crystal; space group; system; theory; remark; result
Ir₂NiCoMg₂; Cmcm; -; r2SCAN; -; "G-modulus 64 GPa; modulus of elasticity in tension 170 GPa"
ThCr2Si2-type Ir₂LuSi₂; -; (103) surface plane; r2SCAN; -; electron work function 4.49 eV
Rh5AsP2; I4/mmm; -; r2SCAN; -; E_form -0.72 eV/atom
Pt₃Te₂; R-3m; -; r2SCAN+rVV10; -; "mass per unit volume 12.78 g/cm³; decomposition energy (negative if stable) 92 meV atom⁻¹; cohesive energy per atom 4.88 eV/atom; D(E_F) 0.49 per eV per atom"
InLa₈; I4/mmm; -; r2SCAN; -; "maximum on-site magnetic moment 0.39 Bohr magnetons; magnetic polarization J 0.01 T; abs((N_↑ − N_↓)/(N_↑ + N_↓)) at E_F 14 %; ferromagnetic stabilization energy relative to the lowest competing magnetic order -22 meV per magnetic atom"
Cd₂₆CuSe₂₆Br; F-43m; -; r2SCAN; -; calculated band gap 0.36 eV
YIrO4; P21/c; (100) surface; r2SCAN; -; "E_ads(H₂O) on a metal or metalloid ion -1.17 eV; E_ads(NH₃) on a metal or metalloid ion -1.05 eV; ΔΔE_ads(H₂O − NH₃) at a metal/metalloid ion site -0.12 eV"
Ac₂BaGeSe₂; Pmma; -; r2SCAN+rVV10; -; "G-modulus 31 GPa; modulus of elasticity in tension 78 GPa"
Mo₃W₅Zr₄; R-3m; -; r2SCAN; -; net spin moment 0.00 μB per atom
Au₄Cu₂₀La₁₁Ba₂Cs; R-3m; -; PBEsol; -; "surface energy for the energetically favored orientation and termination 0.12 J m⁻²; WF of the most easily formed facet in its most stable termination 1.93 eV"
La2TeO6; P212121; -; PBEsol; -; "G-modulus 47 GPa; modulus of elasticity in tension 124 GPa"
Ni₄LaSi; Cmmm; (110) surface plane, nonmagnetic calculation; r2SCAN; -; specific surface energy 1.65 J m⁻²
Re7CN2; P-6m2; rich: N; r2SCAN; -; "E_surf for the lowest-energy termination of the most easily formed face in the N-rich limit 1.32 J m⁻²; N-rich-limit work function ϕ of the energetically favoured termination of the easiest-to-form face 6.77 eV"
AlAgF₆; R-3; (01-12) surface plane; HSE06, as a correction to r2SCAN+rVV10; about 0.9 eV more on a face of like energy; "HSE06 ionization potential 10.92 eV; E_vac − E_CBM (HSE06, most stable face) 8.03 eV"
Ni2Ga3; Cm; -; r2SCAN; -; net spin moment 0.00 μB per atom
Ga₃Na₃SiSe₈; P4/nbm; -; r2SCAN+rVV10; -; net spin moment 0.00 μB per atom
Cu7Se4; Pnma; -; r2SCAN; -; E_form -0.14 eV/atom
Hf₃Gd₄O₁₂; R3; -; r2SCAN; -; mean atomic volume 13.3 A^3/atom
ZnMg₂S₃; Cc; -; DD-r2SCANH with spin-orbit coupling; -; calculated band gap 5.03 eV
SrBeF4; P21/c; (111) surface; r2SCAN; -; specific surface energy 0.52 J m⁻²
Pt₆CaNa₂CsB₂; P6/mmm; -; r2SCAN; -; bulk modulus K 89 GPa
Hf₃Lu₂N₆; C2/m; -; PBEsol; -; E_form -1.79 eV/atom
TaNb2N3; P-62m; -; r2SCAN; -; E_form -1.34 eV/atom
Fe₆GeSb₃; P6₃/m; -; r2SCAN, with faces that a learned potential relaxed and DFT didn't; -; formation energy of a 5 nm nanoparticle from MLIP-relaxed slabs (no DFT relaxation) 0.229 eV/atom
AlSiS₃; C2/m; -; optB86b-vdW; -; exfoliation energy 23.0 meV Å⁻²
MoN₂H₂; R3m; -; r2SCAN+rVV10; -; net spin moment 0.00 μB per atom
LiNb₆In₂B₃Bi₂; P-3m1; -; r2SCAN; -; "G-modulus 51 GPa; modulus of elasticity in tension 133 GPa"
Zr₃Sc₁₂LaN₁₆; I4/mmm; -; r2SCAN; -; "surface energy for the energetically favored orientation and termination 0.80 J m⁻²; WF of the most easily formed facet in its most stable termination 1.33 eV"
Hf29TiO32N18; Cm; -; r2SCAN; the magnetic order is undecided; maximum on-site magnetic moment 1.16 Bohr magnetons
HfZr2Ga; P4/mmm; -; r2SCAN; -; bulk modulus K 107 GPa
Sn₂ZnBeAs₄; I-4; -; r2SCAN; -; bulk modulus K 65 GPa
lutetium(III) telluride (Lu₂Te₃); R-3m; -; HSE06; -; calculated band gap 1.69 eV